Simulation summary

Task: estimate the r²SCAN+rVV10 result for S2 Zr1 (P63/mmc, No. 194).
Answer: monolayer electron affinity 5.27 eV, layer thickness between outermost atomic planes 2.88 Å, strain ε of the layer when freed from the bulk 0.0 %, centre-to-centre layer separation in the crystal 6.42 Å and shortest interlayer contact 3.54 Å